{"formula": "gas-phase reaction Rh(MeCp)(chd) → Rh(MeCp) + chd", "case": "chd: 1,3-cyclohexadiene", "xc": "r2SCAN-D4//PBE0-D3(BJ)", "remark": "not checked against measurements", "bond dissociation energy at 298 K (as an enthalpy) [kJ/mol]": 354.2}
{"formula": "gas-phase reaction Ag(hfac)(C2Me2) → Ag(hfac) + butyne", "case": "C2Me2: 2-butyne, butyne: 2-butyne, hfac: hexafluoroacetylacetonato", "xc": "ωB97M(2)//PBE0-D3(BJ)", "remark": "not checked against measurements", "bond dissociation energy at 298 K (as an enthalpy) [kJ/mol]": 115.9}